Simulation summary

| Compound | Space group | Case | Theory | Remark | Substitution energy [eV] |
|---|---|---|---|---|---|
| Mg₂ScPd₂ | #164 | Mg-site Ag (AgMg), sublattice concentration 1/12 | PBEsol | - | 0.47 |
| La₆As₂SbBi₃ | #2 | Bi-site P (PBi) (site 2 of 2), sublattice concentration 1/9 | HSE06 | doubtful: it includes the strain energy of another functional's geometry | -0.59 |
| ZrSnS4 | - | Bi substituting for Sn in a sheet, 1 in 6 | HSE06 | doubtful: the cell isn't fully relaxed | 1.33 |
| Pt₄CuSe₈ | #166 | Se-site P (PSe) (3-fold site), sublattice concentration 1/16 | HSE06 | - | 0.64 |
| Pd₂B | #58 | Pd-site Ge (GePd), sublattice concentration 1/16 | PET-MAD-S 1.6 (machine-learned potential) | - | 2.38 |
| IrPt₄Pd₃ | #12 | Pd-site Zn (ZnPd) (next to 4 Pd and 8 Pt), sublattice concentration 1/12 | r2SCAN+D3(BJ)-ATM | doubtful: it includes the strain energy of another functional's geometry | -1.32 |
| Cr2GaC MAX phase | P63/mmc | Ni substituting for Ga, 1 in 8 | PBEsol | - | 0.64 |
| TaRuB | #51 | Ta-site Hf (HfTa) (11-fold site), sublattice concentration 1/12 | r2SCAN | - | -0.83 |
| Y₃Sc₅S₈ | #166 | Sc-site In (InSc) (site 1 of 3), sublattice concentration 1/10 | PET-OMat-S (machine-learned potential) | - | 2.86 |
| TiNiP | Pnma | Al substituting for Ni, 1 in 8 | PBEsol | - | 1.56 |
| Ba₄SbBiO | #107 | Sb-site Te (TeSb), sublattice concentration 1/5 | r2SCAN | doubtful | -0.53 |
| Ru₂RhAl₃ | #123 | Rh-site Ag (AgRh), sublattice concentration 1/4 | r2SCAN+rVV10 | - | 1.74 |
| NbFeIrNi | #47 | Ni-site Pt (PtNi), sublattice concentration 1/8 | BEEF-vdW | doubtful: it includes the strain energy of another functional's geometry | -0.37 |
| Pt3Al | Pm-3m | Pb substituting for Al, 1 in 8 | optB88-vdW | - | 2.95 |
| chalcopyrite ZnGeP₂ | #122 | Ge-site Ti (TiGe), sublattice concentration 1/8 | r2SCAN+D3(BJ)-ATM | - | -0.55 |
| MgCd4S3Se2 | Cm | Pb substituting for Cd (site 4 of 4), 1 in 16 | TM | doubtful: it includes the strain energy of another functional's geometry | 0.81 |
| MgCuSb | #36 | Sb-site Se (SeSb), sublattice concentration 1/8 | r2SCAN | - | 0.01 |
| CdZnO₂ | #122 | Zn-site Ga (GaZn), sublattice concentration 1/8 | PBEsol | - | -1.27 |
| RuCo2CuAl4 | P4/mmm | Ni substituting for Co (site 1 of 2), 1 in 8 | r2SCAN | - | -0.43 |
| Hf₅Si₃ | #193 | Si-site Fe (FeSi), sublattice concentration 1/12 | r2SCAN | doubtful | 2.44 |
| Ca2BiS | R-3m | O substituting for S, 1 in 7 | r2SCAN | doubtful | -1.00 |
| TiWCoPt | #47 | Pt-site Pb (PbPt), sublattice concentration 1/8 | SevenNet-l3i5 (machine-learned potential) | - | 2.89 |
| CdSiP₂ | #122 | Cd-site Ni (NiCd), sublattice concentration 1/10 | PET-OMat-S (machine-learned potential) | - | 0.47 |
| Ti₅Pt₃Ni₂Ge₅ | #5 | Ge-site In (InGe) (site 1 of 3), sublattice concentration 1/10 | SOGGA | doubtful: it includes the strain energy of another functional's geometry | 1.61 |